Computed values

| formula | case | method | remark | result |
|---|---|---|---|---|
| bare (0001)-oriented β-Si3N4 surface | Mg atom (in C5H5Mg; bonded to 2 C, and to 3 N and Si of the surface) of reacted MgCp2 (split into C5H5Mg (on N and Si) and C5H5 (on Si)), coverage 0.67 per nm² | r2SCAN ΔSCF on r2SCAN+rVV10 geometries | not checked against measurements; the surface is metastable, as it has a lower form; other products may be lower | Mg 2p3/2 binding energy shift with respect to the Mg atom bonded to 10 C in MgCp2 vapour -0.47 eV; initial-state part of the Mg 2p3/2 shift (relative to Mg bonded to 10 C in gaseous MgCp2) 0.85 eV; final-state (screening) part of the Mg 2p3/2 shift (relative to Mg bonded to 10 C in gaseous MgCp2) -1.32 eV |
| bare MgO(100) | surface Mg atom (bonded to 5 O, and to Si of the adsorbate; 0.1 Å above the adsorbate-free surface's top heavy atom) beside the adsorbed product of the step Si2Cl6 → SiCl3* + SiCl3* (SiCl3 = trichlorosilyl), coverage 0.71 per nm² | HSE06 ΔSCF on r2SCAN+rVV10 geometries | its lab check passed, but had no case like this; the product may have lower forms | Mg 2p3/2 CLS relative to the substrate component 0.63 eV |
| OH-terminated m-ZrO2(-111) (4.5 bridging OH nm⁻²) | Mg atom (bonded to 5 C, and to 2 O of the surface) of intact adsorbed MgCp2, coverage 0.75 per nm² | PBEsol ΔSCF on r2SCAN+rVV10 geometries | not checked against measurements; partly dissociated, with a bond stretched by over 18%; a bond of the surface opens | Mg 2p3/2 binding energy shift with respect to the Mg atom bonded to 10 C in MgCp2 vapour -1.85 eV |
| Ge(100)-(2×1) with every dimer capped by one OH and one H, the OH groups aligned on one side of the row | Mg atom (in C5H5Mg; bonded to 5 C, and to 2 O of the surface) of the adsorbed product of the step O-H* + MgCp2 → O-Mg(C5H5)* + CpH, coverage 0.78 per nm² | r2SCAN ΔSCF on r2SCAN+rVV10 geometries | not checked against measurements; the product may have lower forms | Mg 2p3/2 binding energy shift with respect to the Mg atom bonded to 10 C in MgCp2 vapour -1.57 eV; initial-state part of the Mg 2p3/2 shift (relative to Mg bonded to 10 C in gaseous MgCp2) -0.44 eV; final-state (screening) part of the Mg 2p3/2 shift (relative to Mg bonded to 10 C in gaseous MgCp2) -1.13 eV |